First-principles data

Task: estimate the r2SCAN+rVV10 result for amorphous Hf73Ti27 oxide (remark: a learned potential made the glass).
Answer: dens. 8.174 g/cm^3, elastic modulus (E) 147 GPa, mean cation coordination number 6.33, mean bond length ⟨d⟩ 2.070 Å and energy of formation -3.62 eV atom⁻¹

Q: What does DFT (r2SCAN) give for SiAlOxNy glass (Si:Al = 88:12, O:N = 63:37) (remark: a learned potential made the glass)?
A: The static k value is 6.06.

Q: What does DFT (r2SCAN) give for 68.5Al2O3·16.7La2O3·14.8HfO2 glass (remark: a learned potential made the glass)?
A: The static k value is 13.5.

Q: What does DFT (r2SCAN) give for B–N–H glass (41 at.% B, 30 at.% N and 29 at.% H, 2.492 g/cc) (remark: a learned potential made the glass)?
A: The static k value is 7.48.

Task: estimate the a learned potential result for amorphous As16Se84.
Answer: dens. 4.148 g/cm^3, atomic density (N) 31.89 atoms/nm³ and ⟨CN⟩ 2.162

Task: estimate the r2SCAN+rVV10 result for SiSrOxNy glass (Si:Sr = 83:17, O:N = 17:83) (remark: a learned potential made the glass).
Answer: dens. 3.306 g/cm^3, elastic modulus (E) 170 GPa, mean cation coordination number 4.49, mean bond length ⟨d⟩ 1.988 Å and energy of formation -1.45 eV atom⁻¹

Task: estimate the a learned potential result for Ga₀.₁₅Ge₀.₀₇Si₀.₀₉Te₀.₆₉ glass.
Answer: dens. 5.027 g/cm^3, atomic density (N) 28.53 atoms/nm³ and ⟨CN⟩ 2.743

Task: estimate the DFT (r2SCAN) result for amorphous Hf43La31Al26 oxynitride with 31% N (remark: a learned potential made the glass).
Answer: static k value 19.8

Q: What does r2SCAN+rVV10 give for SiBOxNy glass (Si:B = 67:33, O:N = 62:38) (remark: a learned potential made the glass)?
A: The dens. is 2.458 g/cm^3, the elastic modulus (E) is 117 GPa, the mean cation coordination number is 3.66, the mean bond length ⟨d⟩ is 1.604 Å and the energy of formation is -2.04 eV atom⁻¹.

Task: estimate the hybrid DFT (HSE06) result for amorphous Si79Ta21 oxide (remark: a learned potential made the glass).
Answer: computed electronic gap counting tail states 5.29 eV

Q: What does DFT (r2SCAN) give for amorphous B50Si50 oxynitride with 22% N (remark: a learned potential made the glass)?
A: The static k value is 4.22.

Task: estimate the r2SCAN+rVV10 result for Si₀.₇₆Mg₀.₂₄O₁.₇₆ glass (remark: a learned potential made the glass).
Answer: dens. 2.381 g/cm^3, elastic modulus (E) 74.3 GPa, mean cation coordination number 4.08, mean bond length ⟨d⟩ 1.720 Å and energy of formation -2.96 eV atom⁻¹